Simulation summary

AM05 predicts that B2 CaO (at 2 GPa) has an electron effective mass m* of 0.57 m_0. In the lab, CaO (phase not stated) at ambient pressure shows an electron mass of 0.5 m_e (700 K, Hall mobility).